compound & symmetry & system & experiment & method & remark & result \\
\hline
orthorhombic GaLaO3 & - & - & band gap = 4.4 eV (orthorhombic perovskite) & DFT-HSE06 & - & theoretical band gap 5.45 eV \\
hexagonal Ag6InSn & P-6m2, hexagonal & - & - & optPBE-vdW & - & density of states within about 0.4 eV of the Fermi level 0.307 states/eV per atom \\
monoclinic Fe3MnNi5Pt4 & Cm, monoclinic & - & - & DFT-r2SCAN & - & formation energy -0.24 eV per atom \\
Cl3Pu & - & chlorine-site tellurium (2-fold site) in a sheet, 1 out of 24 & - & DFT-PBEsol & - & work function 5.52 eV \\
trigonal As2Ga3InP2 & P3m1, trigonal & neutral phosphorus vacancy (next to 1 Ga and 3 In), 32-atom cell, μi = μi(pure element) & - & DFT-PBEsol & - & formation energy 2.13 eV \\
hexagonal NiRu3(11-20) & P-6m2, hexagonal & 4.0 Å thick film & - & DFT-PBEsol & - & density of states within about 0.2 eV of the Fermi level 1.590 states/eV per atom \\
orthorhombic Al2BGa2N5 & Imm2, orthorhombic & nitrogen-site silicon (site 1 of 5), Si doping level: 10% & - & rev-vdW-DF2 & doubtful & net spin moment of the cell 0.218 μB; largest spin moment on one atom 0.061 μB \\
orthorhombic IrLaPdSb2 & Cmme, orthorhombic & antimony-site phosphorus (4-fold site), 1 out of 12 & - & optB88-vdW & doubtful: it includes the strain energy of another functional's geometry & substitution energy -0.90 eV \\
HfNbPd & - & (100) film, ~8 Å thick, indexed on the ordered crystal's axes, outermost Pd replaced by Ni & - & DFT-PBEsol & - & density of states within about 0.2 eV of the Fermi level 0.964 states/eV per atom \\
orthorhombic GeLa4P2(1 1 0) & Cmcm, orthorhombic & 8.1 Å thick film & - & DFT-HSE06 & doubtful: it includes the strain energy of another functional's geometry & surface energy 1.03 J/m² \\
K6AsBi & P-6m2 & - & - & DFT-PBEsol & - & lowest optical phonon at the zone centre (negative if imaginary) 36.19 cm⁻¹ \\
Y4Sc3 & I4/mmm & (101) surface, 6.8 Å film & - & vdW-DF & - & work function 2.31 eV \\
In2PSb & C2 & (100) surface, 4.4 Å film & - & HSEsol & doubtful: the k-mesh, or the interpolation on it, may be too coarse & ionization energy 5.52 eV \\
Rb2MnI6 & Fm-3m & (111) surface, 12.8 Å film & - & DFT-PBEsol & - & largest spin moment on one atom 3.187 μB \\
tetragonal Ba2OP2Sr2(1 0 0) & I4/mmm, tetragonal & 4.8 Å thick film & - & DFT-PBEsol & - & theoretical band gap 0.75 eV \\
tetragonal GaPSe4 & P-42c, tetragonal & gallium-site silicon, 1 out of 4 & - & HSE06+D3(BJ) & - & theoretical widest gap near the Fermi level 2.058 eV; theoretical gap between filled and empty levels 0.000 eV \\
orthorhombic CoHf3NbSb2Ti2 & Amm2, orthorhombic & - & - & DFT-PBEsol & - & formation energy -0.43 eV per atom \\
AuSn4Sb3 & Pmn21 & - & - & DFT-HSE06 & - & density of states within about 0.4 eV of the Fermi level 0.093 states/eV per atom \\
monoclinic Ba8Ga2Zn & C2/m, monoclinic & - & - & DFT-PBEsol & - & formation energy -0.17 eV per atom \\
monoclinic Hf2S3Se5Ta2 & Pm, monoclinic & sheet, 2 monolayers & - & rev-vdW-DF2 & - & theoretical band gap 0.00 eV \\
ZrNbSi & Pnma & (010) surface, 3.6 Å film & - & DFT-r2SCAN & - & work function 3.30 eV \\
tetragonal AgBiMg & P4/nmm, tetragonal & - & - & HISS & - & theoretical band gap 0.00 eV \\
orthorhombic In2Ti(1 0 0) & Cmmm, orthorhombic & 8.5 Å thick film & - & DFT (LDA) & - & density of states within about 0.2 eV of the Fermi level 0.932 states/eV per atom \\
monoclinic Ag3NiPd2Sn2 & Pm, monoclinic & - & - & DFT-HSE06 & - & density of states within about 0.4 eV of the Fermi level 0.332 states/eV per atom \\
Cd2Zn4S3Se3 & Pmm2 & neutral Cd vacancy (next to 2 S and 2 Se), 24-atom cell, from the pure elements & - & DFT (LDA) & doubtful: it includes the strain energy of another functional's geometry & formation energy 3.61 eV \\
tetragonal AlPd2Pt13 & P4/mmm, tetragonal & two widely spaced dopants & - & BEEF-vdW & doubtful: it includes the strain energy of another functional's geometry & interaction energy of the pair (negative for attraction) 0.135 eV \\
monoclinic GeMnNi4 & C2/m, monoclinic & - & - & PET-OMat-S (machine-learned potential) & without LO-TO splitting & highest zone-center phonon 297 cm⁻¹ \\
Ba3Ir4Ge16 & Fmmm & Sr substituting for Ba (18-fold site), 1 in 6 & - & DFT-r2SCAN & - & lattice constant a 9.259 Å; lattice constant b 9.260 Å; lattice constant c 22.36 Å; mean distance from the doped site to its 18 nearest neighbours 3.505 Å; change in volume per atom -0.435 % \\
D03 AlCu3 & - & aluminum-site antimony, 1 out of 8 & - & MACE-MPA-0 (machine-learned potential) & - & substitution energy 1.43 eV \\
monoclinic MoSe6TaW & Cm, monoclinic & sheet, 1 ML & - & optB88-vdW & doubtful: it includes the strain energy of another functional's geometry & formation energy -0.53 eV per atom \\
rhombohedral AlNb2Ru4Ti & R-3m, rhombohedral & neutral carbon interstitial defect, 32-atom cell, μi = μi(pure element) & - & DFT-r2SCAN & - & formation energy 0.53 eV \\
tetragonal In2SnSrZn(1 0 0) & I4mm, tetragonal & 7.1 Å thick film & - & DFT-PBEsol & doubtful & density of states within about 0.2 eV of the Fermi level 0.467 states/eV per atom \\